- dissociation of an isolated MoClBr3 molecule into MoClBr2 and Br⁻ upon capture of a free electron: B2GP-PLYP-D3(BJ)//ωB97X-D3(BJ) (remark: not checked against measurements) thermochemical threshold energy at 0 K -0.20 eV
- gas-phase ion-pair formation e⁻ + Al(OMe)3 → Al(OMe)2⁺ + OCH3⁻ + e⁻: CCSD(T)//ωB97X-D3(BJ) (remark: not checked against measurements) thermochemical threshold energy at 0 K 10.23 eV
- gas-phase dissociative ionization e⁻ + HfCp2(NH2) → HfCp2⁺ + NH2 + 2 e⁻: ωB97M-V//ωB97X-D3(BJ) (remark: not checked against measurements) thermochemical threshold energy at 0 K 9.86 eV
- gas-phase ion-pair formation e⁻ + SnF4(NHMe2) → SnF3(NHMe2)⁺ + F⁻ + e⁻: r2SCAN-D4//ωB97X-D3(BJ) (remark: not checked against measurements) thermochemical threshold energy at 0 K 8.92 eV
- CBr⁺ + F + 2e⁻ channel in electron ionization of gaseous CFBr: PBE0-D3(BJ)//ωB97X-D3(BJ) thermochemical threshold energy at 0 K 13.86 eV
- NH2⁻ formation via Hf atom loss upon electron attachment to gas-phase Hf(NH2): B2GP-PLYP-D3(BJ)//ωB97X-D3(BJ) (remark: not checked against measurements; an atom's spin-orbit lowering may be too small) thermochemical threshold energy at 0 K 3.78 eV
- gas-phase dissociative ionization e⁻ + RuCp(allyl) → Ru(allyl) + Cp⁺ + 2 e⁻: B2GP-PLYP-D3(BJ)//ωB97X-D3(BJ) (remark: not checked against measurements) thermochemical threshold energy at 0 K 12.84 eV
- WF4Cl⁺ + Cl + 2e⁻ channel in electron ionization of gaseous WF4Cl2: ωB97M-V//ωB97X-D3(BJ) (remark: not checked against measurements) thermochemical threshold energy at 0 K 11.75 eV
- reaction In(SiH3)3(g) + e⁻ → In(SiH3)2⁺(g) + SiH3(g) + 2e⁻: CCSD(T)//ωB97X-D3(BJ) (remark: not checked against measurements) thermochemical threshold energy at 0 K 8.62 eV
- gas-phase dissociative ionization e⁻ + TiMeF → TiF⁺ + CH3 + 2 e⁻: PBE0-D3(BJ)//ωB97X-D3(BJ) (remark: not checked against measurements) thermochemical threshold energy at 0 K 9.66 eV
- the gas-phase dissociative electron attachment e⁻ + Al(nBu)Cl2 → AlCl2⁻ + nBu: r2SCAN-D4//ωB97X-D3(BJ) (remark: not checked against measurements) thermochemical threshold energy at 0 K 1.04 eV
- the gas-phase dissociative ionization e⁻ + MoF3Cl3 → MoF3Cl2⁺ + Cl + 2 e⁻: CCSD(T)//ωB97X-D3(BJ) (remark: not checked against measurements; some of this molecule's thresholds have a large triples correction) thermochemical threshold energy at 0 K 11.15 eV
- gas-phase ion-pair formation e⁻ + ZrCl3(NEt2) → ZrCl3⁻ + NEt2⁺ (rearranged) + e⁻: r2SCAN-D4//ωB97X-D3(BJ) (remark: not checked against measurements; a ground state's spin is unsure) thermochemical threshold energy at 0 K 7.67 eV
- gas-phase electron-impact dissociative ionization CHF2Br + e⁻ → H⁺ + CF2Br + 2e⁻: B2GP-PLYP-D3(BJ)//ωB97X-D3(BJ) (remark: this method's mean absolute error is over its lab check's limit) thermochemical threshold energy at 0 K 17.75 eV
- dissociation of an isolated InCl(OH) molecule into In(OH) and Cl⁻ upon capture of a free electron: CCSD(T)//ωB97X-D3(BJ) (remark: not checked against measurements) thermochemical threshold energy at 0 K -1.62 eV
- gas-phase dissociative ionization e⁻ + Si(OH)3(OMe) → Si(OH)3 + OCH3⁺ (rearranged) + 2 e⁻: ωB97M-V//ωB97X-D3(BJ) (remark: not checked against measurements) thermochemical threshold energy at 0 K 12.50 eV